reaction 2 Ti(N(CH3)2)2Cl2(g) + 2 SiH4(g) → TiSi2(s) + TiCl4(g) + 4 CH3NCH2(g) + 6 H2(g)
functional: RPBE//rev-vdW-DF2
remark: this method missed its lab check, putting depositions too far uphill
electronic reaction energy ΔE$_r$: 4.96 eV
reaction free energy at 200 °C with each gas at 1 bar: -0.04 eV
reaction free energy at 300 °C with each gas at 1 bar: -0.90 eV
reaction free energy at 400 °C with each gas at 1 bar: -1.78 eV

the reaction NiCp2(g) + 43/2 O3(g) → Ni(s) + 10 CO2(g) + 7/2 H2(g) + 43/2 O2(g) + 3/2 H2O(g)
functional: optB88-vdW//rev-vdW-DF2
remark: this method missed its lab check, putting depositions too far uphill
electronic reaction energy ΔE$_r$: -74.75 eV
reaction free energy at 200 °C with each gas at 1 bar: -84.09 eV
reaction free energy at 300 °C with each gas at 1 bar: -86.01 eV
reaction free energy at 400 °C with each gas at 1 bar: -87.89 eV